Simulation summary

| formula | system | theory | remark | net Bader charge of the silicon atom in the ground state [e] | Q_Bader of Si (final state, incl. core-hole charge) [e] |
|---|---|---|---|---|---|
| Si(100)-(2×1) slab with one OH at the same end of every dimer in a row and one H at the opposite end | surface Si atom (bonded to O and 2 Si, and to C of the adsorbate; 1.4 Å below the adsorbate-free surface's top heavy atom) beside reacted CH2 (inserted into a surface Si-Si bond), 0.85 nm⁻² coverage | r2SCAN on r2SCAN+rVV10 geometries | the surface is metastable, as it has a lower form; other products may be lower | 1.59 | 0.48 |